Calculated properties

Formula, System, Method, Remark, Lowest temperature of the ALD window (scanned from 50 to 400 °C) [°C]
"AB-type thermal ALD process for Ru on Ru(10-11) (A = Ru(acac)2(CO)2, B = N2H4)", "doses: 10 Pa for 2 s then 100 Pa for 10 s, with 5 s purges, acac: acetylacetonate", a mean-field microkinetic model on optB88-vdW//rev-vdW-DF2 (worse than guessing on published processes), "this model missed its lab check; the precursor already loosens a ligand as it lands; the model has no sink for the precursor's carbon, so any that stays limits growth", 325
"thermal ALD of Rh on Rh(100) from [RhCl(CO)2]2, then O3, then H2", "doses: 10 Pa for 2 s then 100 Pa for 10 s then 100 Pa for 10 s, with 5 s purges", a mean-field microkinetic model on rev-vdW-DF2 (worse than guessing on published processes), "this model missed its lab check; the model has no sink for the precursor's carbon, so any that stays limits growth; saturation is unsure, as dense layers rebuild the surface; the film may be impure; by-products leave only because the model's crowding weakens their binding", 50